First-principles data

Task: estimate the DFT-HSE06 result for negative charge carriers (e⁻) in Li3PrBi2 in #164.
Answer: absolute Seebeck coefficient S(T = 300 K) at doping level N = 1e+18 cm⁻³ -14 uV/K, absolute Seebeck coefficient S(T = 300 K) at doping level N = 1e+19 cm⁻³ -52 uV/K, absolute Seebeck coefficient S(T = 300 K) at doping level N = 1e+20 cm⁻³ -97 uV/K and absolute Seebeck coefficient S(T = 300 K) at doping level N = 1e+21 cm⁻³ -44 uV/K

Q: What does HSE06+SOC give for p-type conduction in antifluorite K2S (remark: The holes are so heavy that they may hop rather than move in bands, which the calculation assumes)?
A: The max. power factor/τ (T = 300 K) is 14 ×10¹⁰ W/(m K² s), the max. power factor/τ (T = 600 K) is 19 ×10¹⁰ W/(m K² s) and the max. power factor/τ (T = 900 K) is 20 ×10¹⁰ W/(m K² s).

Q: What does r2SCAN+SOC give for p-type conduction in PdV2O6 in #15 (remark: The undoped crystal's own electrons and holes change the coefficient by 10 μV/K or more up to 10¹⁸ per cm³ at 600 K and up to 10¹⁹ at 900 K, and the second set's often at heavier doping and lower temperature too. Those values hang on the gap, and on giving electrons and holes the same relaxation time. r2SCAN usually makes a gap too narrow. HSE06 gives these bands a gap of 1.99 eV)?
A: The absolute Seebeck coefficient S(T = 300 K) at doping level N = 1e+18 cm⁻³ is 602 uV/K, the absolute Seebeck coefficient S(T = 300 K) at doping level N = 1e+19 cm⁻³ is 404 uV/K, the absolute Seebeck coefficient S(T = 300 K) at doping level N = 1e+20 cm⁻³ is 214 uV/K and the absolute Seebeck coefficient S(T = 300 K) at doping level N = 1e+21 cm⁻³ is 73 uV/K.

Task: estimate the DFT-r2SCAN result for Ba2InIrO6 in Fm-3m (remark: has imaginary modes; without LO-TO splitting).
Answer: highest optical phonon frequency at Γ 771 cm⁻¹

Q: What does DFT-HSE06 give for the XPS F 1s signal of Ba5Ge3F in #140?
A: The Fermi-level-referenced binding energy (BE) is 683.86 eV.

Q: What does r2SCAN+U give for Rb2NaMnF6 in #139?
A: The Rb RMS displacement per axis at 298 K is 0.119 Å, the Na RMS displacement per axis at 298 K is 0.104 Å, the Mn RMS displacement per axis at 298 K is 0.085 Å and the F RMS displacement per axis at 298 K is 0.126 Å.

Task: estimate the r2SCAN+SOC result for negative charge carriers (e⁻) in DyCu4In in #216 (remark: The undoped crystal's own electrons and holes change the coefficient by 10 μV/K or more up to 10²⁰ per cm³ at 300 K, up to 10²⁰ at 600 K and up to 10²⁰ at 900 K, and the second set's often at heavier doping and lower temperature too. Those values, of which some even have their sign reversed, hang on the overlap, and on giving electrons and holes the same relaxation time. r2SCAN can close a real gap. In the DFT code and without spin-orbit coupling, HSE06 gives these bands no gap).
Answer: absolute Seebeck coefficient S(T = 900 K) at doping level N = 1e+18 cm⁻³ 10 uV/K, absolute Seebeck coefficient S(T = 900 K) at doping level N = 1e+19 cm⁻³ 7 uV/K, absolute Seebeck coefficient S(T = 900 K) at doping level N = 1e+20 cm⁻³ -15 uV/K and absolute Seebeck coefficient S(T = 900 K) at doping level N = 1e+21 cm⁻³ -74 uV/K

Task: estimate the HSE06+SOC result for holes in LiYGa4 in P-6m2.
Answer: absolute Seebeck coefficient S(T = 600 K) at doping level N = 1e+18 cm⁻³ -25 uV/K, absolute Seebeck coefficient S(T = 600 K) at doping level N = 1e+19 cm⁻³ -25 uV/K, absolute Seebeck coefficient S(T = 600 K) at doping level N = 1e+20 cm⁻³ -20 uV/K and absolute Seebeck coefficient S(T = 600 K) at doping level N = 1e+21 cm⁻³ 30 uV/K

Q: What does r2SCAN+rVV10 give for matlockite-type BaIF (evaluated at temperature T = 600 K)?
A: The phonon frequency at which cumulative κ_lat reaches 50% of the total is 48 cm⁻¹ and the phonon frequency at which cumulative κ_lat reaches 90% of the total is 91 cm⁻¹.

Task: estimate the PBEsol+SOC result for CrB-type ThPt.
Answer: ħΩ_p 4.6 eV, rms Fermi velocity 0.55 ×10⁶ m/s, spin-summed density of states at the Fermi energy 0.66 per eV per atom, λep 0.35, transport EPC parameter 0.34 and phonon energy at 50% of the integrated transport EPC strength λtr 8.8 meV

Q: What does DFT-r2SCAN give for Sr2ScAlS5 in #36?
A: The index of refraction for a-polarized light is 2.306, the refractive index nb (E ∥ b) is 2.248 and the refractive index for light polarized along the c axis is 2.213.

Task: estimate the r2SCAN+SOC result for p-type conduction in Ba2ZrTaS6 in #14 (remark: The undoped crystal's own electrons and holes change the coefficient by 10 μV/K or more up to 10²¹ per cm³ at 300 K, up to 10²¹ at 600 K and up to 10²¹ at 900 K, and the second set's often at heavier doping and lower temperature too. Those values, of which some even have their sign reversed, hang on the overlap, and on giving electrons and holes the same relaxation time. r2SCAN can close a real gap. HSE06 gives these bands no gap).
Answer: absolute Seebeck coefficient S(T = 300 K) at doping level N = 1e+18 cm⁻³ -10 uV/K, absolute Seebeck coefficient S(T = 300 K) at doping level N = 1e+19 cm⁻³ -10 uV/K, absolute Seebeck coefficient S(T = 300 K) at doping level N = 1e+20 cm⁻³ -11 uV/K and absolute Seebeck coefficient S(T = 300 K) at doping level N = 1e+21 cm⁻³ -13 uV/K